Crystal & Space group & System & Theory & Remark & Substitutional energy [eV] \\
\hline
monoclinic ZnCu₂SiSe₂Te₂ & No. 5 & Sb dopant on a Te site (SbTe), substituted fraction x = 1/12 & r2SCAN+SOC & doubtful: it includes the strain energy of another functional's geometry & 0.95 \\
trigonal Ni₂ScP₂ & No. 164 & Nb dopant on a Sc site (NbSc), substituted fraction x = 1/6 & optPBE-vdW & doubtful: it includes the strain energy of another functional's geometry & 1.17 \\
HfZrAg & I4mm & Na substituting for Zr, 1 in 9 & DFT (r2SCAN) & - & 2.11 \\
LiSr3Ru2O9 & P-3 & Ba substituting for Sr (site 1 of 2), 1 in 9 & DFT (r2SCAN) & doubtful: the cell's symmetry or starting geometry may have kept it from a lower structure & 0.09 \\
orthorhombic ordered Sc₀.₂₅In₀.₅Al₀.₂₅N & No. 38 & Ti dopant on a Sc site (TiSc), substituted fraction x = 1/4 & PET-MAD-S 1.6 (machine-learned potential) & - & -0.52 \\
tetragonal GaTa₄P & No. 124 & Pb dopant on a Ga site (PbGa), substituted fraction x = 1/4 & SOGGA & doubtful: it includes the strain energy of another functional's geometry & 3.13 \\
orthorhombic Fe₂ScCP & No. 63 & Zr dopant on a Sc site (ZrSc), substituted fraction x = 1/6 & MACE-MPA-0 (machine-learned potential) & - & 0.05 \\
chalcopyrite MgSiAs₂ & - & Au dopant on a Si site (AuSi), substituted fraction x = 1/8 & r2SCAN+rVV10 & - & 2.62 \\
NbS & P3m1 & Ag substituting for Nb, 1 in 18 & r2SCAN+SOC & doubtful: it includes the strain energy of another functional's geometry & 1.96 \\
kesterite ZnAg₂GeSe₄ & - & Ga dopant on a Ge site (GaGe), substituted fraction x = 1/5 & hybrid DFT (HSE06) & doubtful: it includes the strain energy of another functional's geometry & -0.02 \\
triclinic ordered WS₀.₂₅Te₁.₇₅ & No. 1 & Ta dopant on a W site (TaW) (site 1 of 4), substituted fraction x = 1/8 & r2SCAN+rVV10 & - & -0.99 \\
hexagonal Ga₃PdMg₂ & No. 194 & Al dopant on a Ga site (AlGa), substituted fraction x = 1/18 & SevenNet-l3i5 (machine-learned potential) & - & -0.15 \\